Simulation summary

| formula | system | theory | effective coordination number of barium | mean bond length of barium atoms [Å] | effective coordination number of zirconium | mean bond length of zirconium atoms [Å] | effective coordination number of oxygen | mean bond length of oxygen atoms [Å] |
|---|---|---|---|---|---|---|---|---|
| polar orthorhombic (Pca21) ZrO2 with Ba on 3.12% of the cation sites and compensating vacancies on 1.56% of the O sites | (111) film at +1% biaxial strain, one quasi-random Zr31BaO63 cell | r²SCAN+rVV10 | 7.0 | 2.607 | 6.6 | 2.148 | 3.3 | 2.148 |